DFT results

vdW-DF-C09 predicts that germanium diselenide (P-3m1, no. 164) has a lowest optical phonon at the zone centre (negative if imaginary) of 136.0 cm⁻¹.

DFT-PBEsol gives rock-salt ZnO (Fm-3m) (+0.5% biaxial strain in the (001) plane) a lowest optical phonon at the zone centre (negative if imaginary) of 217.9 cm⁻¹.

DFT-PBEsol predicts that CuAl (P4/mmm, no. 123) has a lowest optical phonon at the zone centre (negative if imaginary) of 227.1 cm⁻¹.

MACE-MPA-0 (machine-learned potential) gives Hf2NTe (Pmm2) (remark: doubtful: it relaxed to a cell whose proportions differ from the given one's by over 8%) a lowest optical phonon at the zone centre (negative if imaginary) of 49.84 cm⁻¹.

MACE-MPA-0 (machine-learned potential) predicts that PtNiSi (Pm) has a lowest optical phonon at the zone centre (negative if imaginary) of 58.88 cm⁻¹.

r2SCAN+rVV10 predicts that wurtzite InAs (P63mc) has a lowest optical phonon at the zone centre (negative if imaginary) of 40.07 cm⁻¹.

rev-vdW-DF2 gives orthorhombic GeS (Pnma) (+3.6% biaxial strain in the (100) plane, other dimensions held) a lowest optical phonon at the zone centre (negative if imaginary) of 43.76 cm⁻¹.

DFT-PBEsol predicts that AlInO3 (P6_3/mmc, no. 194) (+0.5% (0001) biaxial strain) has a lowest optical phonon at the zone centre (negative if imaginary) of 91.46 cm⁻¹, a mean electronic relative permittivity of 3.968, a long-wavelength refractive index (mean over directions) of 1.992 and a birefringence (extraordinary less ordinary index) of -0.053.

DFT-PBEsol predicts that tungsten tetraboride (Immm, no. 71) (cell parameters taken from CrB4) has a lowest optical phonon at the zone centre (negative if imaginary) of 413.3 cm⁻¹.

DFT-PBEsol predicts that Sn2AlTaO6 (P4/mmm) has a lowest optical phonon at the zone centre (negative if imaginary) of -100.6 cm⁻¹.

MACE-MPA-0 (machine-learned potential) gives Sn2Cd2S3Se (Pm, no. 6) a lowest optical phonon at the zone centre (negative if imaginary) of 45.72 cm⁻¹.

SevenNet-0 (machine-learned potential) predicts that TiMg2SiO6 (R3, no. 146) has a lowest optical phonon at the zone centre (negative if imaginary) of 196.7 cm⁻¹.